Q: What does LDA give for hexagonal GaS (shear strain of +2.4% between the [11̄00] and [0001] directions)?
A: The lowest zone-center optical phonon frequency (negative if imaginary) is 22.49 cm^-1.

Task: estimate the SevenNet-l3i5 (machine-learned potential) result for MgRuO₄Cl (C2/m).
Answer: G_VRH 7.26 GPa, Hill-averaged Young's modulus 18.95 GPa, maximum phonon frequency at Γ (simulation cell) 864.7 cm^-1, Poisson's ratio (Hill) 0.305, speed of sound (longitudinal, polycrystalline) 3.038 km s⁻¹ and shear sound speed (polycrystalline) 1.608 km s⁻¹

Q: What does MN12-SX give for Zr₂RhHg (P4/mmm)?
A: The theoretical Eg is 0.00 eV.

Task: estimate the LDA result for Sc₂Ti₂O₇ (C2/m).
Answer: formation energy from the elements -3.64 eV per atom

Q: What does HSE06 give for BaNiZnBr₆ (P312)?
A: The lowest zone-center optical phonon frequency (negative if imaginary) is 41.80 cm^-1.

Q: What does optB88-vdW give for zinc-blende GaN (F-43m) (+1% biaxial strain in the (110) plane)?
A: The strain energy Es is 2.736 meV atom⁻¹ and the average in-plane stress (σxx + σyy)/2 (tensile > 0) is 3.791 GPa.

Q: What does PET-OMat-S (machine-learned potential) give for NbAgCu₄ (F4̄3m)?
A: The V/N is 13.6 Å3/atom.

Q: What does r²SCAN give for NaInHfF₆ (P312)?
A: The electron effective mass is 0.73 m₀.

Q: What does PBEsol give for FrKTiCl6 (F-43m)?
A: The bulk modulus is 12 GPa.

Q: What does PET-OMat-S (machine-learned potential) give for A15 Mo₃Ir (+2% uniaxial strain parallel to [111])?
A: The strain energy Es is 3.500 meV atom⁻¹ and the σ (uniaxial, tension positive) is 3.555 GPa.

Q: What does HSE06 give for MgHfIrAl (F4̄3m)?
A: The electron effective mass is 1.14 m₀.

Task: estimate the LDA result for VRuP (F4̄3m) (remark: doubtful: the gap is so narrow that the bands may be crossed or inverted).
Answer: theoretical Eg^dir 1.214 eV

Task: estimate the r2SCAN+D3(BJ)-ATM result for CsIrTe2 (P-3m1).
Answer: harmonic mean of the directional hole effective masses 1.213 m₀

Q: What does mBEEF give for RbAlPH (P6₃mc)?
A: The formation energy from the elements is -0.61 eV per atom.

Q: What does PBEsol give for ScNiSn (F4̄3m) (remark: without LO-TO splitting)?
A: The top zone-centre optical mode is 228 cm^-1.

Q: What does r²SCAN give for MgCdO₂ (R3m) (+3.6% equibiaxial strain in (0001))?
A: The perpendicular strain ε⊥ along the (0001) normal is -2.707 %.

Q: What does PET-MAD-S 1.6 (machine-learned potential) give for IrRhIn2 (Fm-3m) (remark: without LO-TO splitting)?
A: The top zone-centre optical mode is 171 cm^-1.

Task: estimate the HSE06 result for MgLuAlO₄ (Imma) (+2% uniaxial strain parallel to [010]).
Answer: theoretical Eg^dir 4.929 eV

Task: estimate the PBEsol+DMFT result for ErMnIr₄ (F4̄3m) (remark: not the ground state).
Answer: largest persistent d-electron local moment in the paramagnet 4.122 μ_B and largest instantaneous d-shell moment m_inst 4.195 μ_B

Q: What does LDA give for Cu₂InAlS₂Se₂ (P1)?
A: The theoretical Eg^dir is 0.454 eV.

Task: estimate the PBE0 result for LiF (P6₃/mmc).
Answer: theoretical Eg^dir 10.66 eV
Experimentally, LiF (Fm-3m) has a band gap of 13.6 eV (direct).

Task: estimate the SevenNet-0 (machine-learned potential) result for Ca₂InIO₆ (R3).
Answer: V/N 15.8 Å3/atom

Task: estimate the PBEsol result for Ti₄AgInN₂ (P6̄m2).
Answer: formation energy from the elements -1.13 eV per atom

Task: estimate the TM result for Heusler FeCo₂In (Fm3̄m).
Answer: electronic DOS in a window of about ±0.2 eV centered on the Fermi energy 0.387 states/eV per atom, Fermi-surface average of vF 5.088 10⁵ m/s, spin polarisation in the vicinity of the Fermi level 6.76 % and maximum atom-resolved spin moment 2.821 μ_B